Simulation summary

When a C atom (bonded to H and 2 C) of intact adsorbed HfCp2Me2 on bare Mo(110) (coverage 0.89 per nm²) is calculated with PBEsol ΔSCF on r²SCAN+rVV10 geometries (remark: its lab check passed, but had no case like this; partly dissociated, with a bond stretched by over 18%; at best metastable, as a reacted form is lower), the core-level C 1s binding energy (from the Fermi level, calibrated to one measured line) is 284.28 eV.
We ran RPBE ΔSCF on r²SCAN+rVV10 geometries on a C atom (bonded to 3 H and C; one of 3 alike) of intact adsorbed tBuCOOH on bare Ru(0001) (coverage 0.99 per nm²) (remark: its lab check passed, but had no case like this; the hole is probably overscreened in this small cell; a charge-transfer final state, so the main line may lie higher) and found that its core-level C 1s binding energy (from the Fermi level, calibrated to one measured line) is 285.63 eV.
When a C atom (bonded to 3 H and Si; C-Si 1.85 Å) of intact adsorbed trimethyl(pyrrolidino)silane on amorphous Al2O3 bearing 7.2 OH groups per square nanometer (at a coverage of 0.90/nm²) is calculated with r²SCAN ΔSCF on r²SCAN+rVV10 geometries (remark: its lab check passed, but had no case like this; one small patch, and a learned potential made the glass; the surface is metastable, as it has a lower form; a bond of the surface opens), the core-level C 1s binding energy (from the vacuum level of the adsorbate-free surface, calibrated to one measured line) is 289.40 eV.
When a C atom (in C9H24N3Zr; bonded to 3 H and N; 3.9 Å above the adsorbate-free surface's top heavy atom; one of 2 alike) of the adsorbed product of the step O-H* + Zr(NEtMe)4 → O-Zr(NEtMe)3* + HNEtMe on α-cristobalite SiO2(101) slab with single (Q3) silanols at a coverage of 4.9 nm⁻² (at a coverage of 0.61/nm²) is calculated with PBEsol ΔSCF on r²SCAN+rVV10 geometries (remark: its lab check passed, but had no case like this; the product may have lower forms), the core-level C 1s binding energy (from the vacuum level of the adsorbate-free surface, calibrated to one measured line) is 290.64 eV.
We ran HSE06 ΔSCF on r²SCAN+rVV10 geometries on a C atom (in C4H11NSi; bonded to 3 H and N; C-N 1.51 Å) of reacted SiMe3(NMe2) (split into C4H11NSi (on N and Si), H (on N) and CH3 (on Si)) on adsorbate-free β-Si3N4(0001) (at a coverage of 0.67/nm²) (remark: its lab check passed, but had no case like this; the surface is metastable, as it has a lower form; other products may be lower) and found that its core-level C 1s binding energy (from the vacuum level of the adsorbate-free surface, calibrated to one measured line) is 291.85 eV.
We ran HSE06 ΔSCF on r²SCAN+rVV10 geometries on a C atom (in C6H10; bonded to 3 H and C; one of 2 alike) of reacted 3-hexyne (inserted into a surface Si-Si bond) on H-terminated Si(100)-(2×1) (one H per dimer atom) (at a coverage of 0.85/nm²) (remark: other products may be lower) and found that its core-level C 1s binding energy (from the vacuum level of the adsorbate-free surface, calibrated to one measured line) is 289.53 eV.
We ran RPBE ΔSCF on r²SCAN+rVV10 geometries on a C atom (bonded to H and 2 C, and to Ir of the surface; C-C 1.48 to 1.52 Å, C-surface Ir 2.12 Å; one of 3 alike) of intact adsorbed CpH on clean Ir(111) (at a coverage of 0.98/nm²) (remark: its lab check passed, but had no case like this) and found that its core-level C 1s binding energy (from the Fermi level, calibrated to one measured line) is 283.69 eV.
When a C atom (bonded to H and 2 C, and to Rh of the surface; one of 2 alike) of intact adsorbed pyrrole on clean Rh(111) (at a coverage of 1.01/nm²) is calculated with PBEsol ΔSCF on r²SCAN+rVV10 geometries (remark: its lab check passed, but had no case like this), the core-level C 1s binding energy (from the Fermi level, calibrated to one measured line) is 284.56 eV.
We ran PBEsol ΔSCF on r²SCAN+rVV10 geometries on a C atom (in C2H5S; bonded to 3 H and C) of reacted EtSH (split into C2H5S (on La) and H (on O)) on hydroxylated hexagonal La2O3(0001) surface at a coverage of 10.0 OH nm⁻² (at a coverage of 0.83/nm²) (remark: its lab check passed, but had no case like this; one of several forms of this termination; the surface is metastable, as it has a lower form; other products may be lower; a little less sure, as it converged slowly) and found that its core-level C 1s binding energy (from the vacuum level of the adsorbate-free surface, calibrated to one measured line) is 288.77 eV.
When a C atom (bonded to 2 O and C) of intact adsorbed EtCOOH on amorphous HfO2 bearing 6.7 OH groups per square nanometer (at a coverage of 0.84/nm²) is calculated with PBEsol ΔSCF on r²SCAN+rVV10 geometries (remark: its lab check passed, but had no case like this; one small patch, and a learned potential made the glass; less sure, as electrons probably drifted into a level that the hole pulls down), the core-level C 1s binding energy (from the vacuum level of the adsorbate-free surface, calibrated to one measured line) is 293.59 eV.
We ran RPBE ΔSCF on r²SCAN+rVV10 geometries on a C atom (bonded to H and 3 F) of intact adsorbed CHF3 on clean C54-TiSi2(001) (at a coverage of 0.64/nm²) (remark: its lab check passed, but had no case like this; the thin slab distorts; the surface is metastable, as it has a lower form) and found that its core-level C 1s binding energy (from the Fermi level, calibrated to one measured line) is 292.32 eV.
We ran RPBE ΔSCF on r²SCAN+rVV10 geometries on a C atom (in C4H4S; bonded to H and C, and to 3 Co of the surface) of reacted thiophene (rearranged) on clean Co(0001) (at a coverage of 1.19/nm²) (remark: its lab check passed, but had no case like this; other products may be lower) and found that its core-level C 1s binding energy (from the Fermi level, calibrated to one measured line) is 283.77 eV.
We ran PBEsol ΔSCF on r²SCAN+rVV10 geometries on a C atom (in C4H10AlO; bonded to H, O and 2 C) of reacted AlMe2(OiPr) (split into C4H10AlO (on Al and Ru) and CH3 (on Ru)) on clean RuAl(110) slab (at a coverage of 1.00/nm²) (remark: its lab check passed, but had no case like this; other products may be lower) and found that its core-level C 1s binding energy (from the Fermi level, calibrated to one measured line) is 286.63 eV.
When a C atom (bonded to 3 H and C) of intact adsorbed acetic acid on clean TiN(100) slab (at a coverage of 0.86/nm²) is calculated with RPBE ΔSCF on r²SCAN+rVV10 geometries (remark: its lab check passed, but had no case like this; the hole is probably overscreened in this small cell; a charge-transfer final state, so the main line may lie higher), the core-level C 1s binding energy (from the Fermi level, calibrated to one measured line) is 286.70 eV.
When a C atom (in C2H5; bonded to 2 H and C, and to 3 Cu of the surface) of reacted ZnEt2 (split into C2H5Zn (on Cu) and C2H5 (on Cu)) on clean Cu(111) (at a coverage of 0.67/nm²) is calculated with PBEsol ΔSCF on r²SCAN+rVV10 geometries (remark: its lab check passed, but had no case like this; other products may be lower), the core-level C 1s binding energy (from the Fermi level, calibrated to one measured line) is 283.84 eV.
We ran r²SCAN ΔSCF on r²SCAN+rVV10 geometries on a C atom (in C2H3O2; bonded to 3 H and C) of reacted acetic acid (split into C2H3O2 (on Zr) and H (on O)) on bare monoclinic ZrO2(-111) (coverage 0.75 per nm²) (remark: its lab check passed, but had no case like this; other products may be lower) and found that its core-level C 1s binding energy (from the vacuum level of the adsorbate-free surface, calibrated to one measured line) is 290.70 eV.